1. ordered Mg<sub>0.25</sub>Cd<sub>0.25</sub>Zn<sub>0.5</sub>O in I-4m2, #119, biaxially strained by +1% in the (001) plane: DFT-r2SCAN strain normal to the (001) plane -0.951 %
2. Ag<sub>2</sub>BaSe<sub>4</sub>Si in I-42m, #121, biaxially strained by +1.5% in the (001) plane: DFT-HSE06 strain normal to the (001) plane -1.985 %